{"compound": "KScTe4", "space_group": "P4/nbm", "method": "LDA+U", "electronic density of states near the Fermi level (within about 0.4 eV) [states/eV per atom]": 0.285}
{"compound": "orthorhombic FeCoPt", "space_group": "Pnma", "method": "r2SCAN meta-GGA", "electronic density of states near the Fermi level (within about 0.4 eV) [states/eV per atom]": 0.801, "spin polarisation in the vicinity of the Fermi level [%]": -62.99, "largest local spin magnetic moment μ_spin [Bohr magnetons]": 3.117}
{"compound": "TaNbIr10", "space_group": "C2/m", "method": "r2SCAN+SOC", "electronic density of states near the Fermi level (within about 0.4 eV) [states/eV per atom]": 0.635}
{"compound": "orthorhombic Ta6CrMo5", "space_group": "Immm", "system": "ε_biax = +3% in the (010) plane", "method": "HSE06 hybrid DFT", "electronic density of states near the Fermi level (within about 0.4 eV) [states/eV per atom]": 0.679, "strain energy per atom [meV atom⁻¹]": 35.15, "average in-plane normal stress (+ tensile, − compressive) [GPa]": 11.30}
{"compound": "monoclinic NbTa3C2", "space_group": "C2/m", "method": "revTPSS", "electronic density of states near the Fermi level (within about 0.4 eV) [states/eV per atom]": 0.314}
{"compound": "orthorhombic Nb6Mo5Ni", "space_group": "Immm", "method": "vdW-DF-cx", "electronic density of states near the Fermi level (within about 0.4 eV) [states/eV per atom]": 0.742}
{"compound": "tetragonal Nb2TaVPb4Sb4", "space_group": "I4mm", "method": "r2SCAN meta-GGA", "electronic density of states near the Fermi level (within about 0.4 eV) [states/eV per atom]": 0.448, "spin polarisation in the vicinity of the Fermi level [%]": 7.09, "largest local spin magnetic moment μ_spin [Bohr magnetons]": 2.228}
{"compound": "trigonal Ti2V2SSe7", "space_group": "P3m1", "method": "rev-vdW-DF2", "electronic density of states near the Fermi level (within about 0.4 eV) [states/eV per atom]": 0.485, "spin polarisation in the vicinity of the Fermi level [%]": -15.39, "largest local spin magnetic moment μ_spin [Bohr magnetons]": 0.913}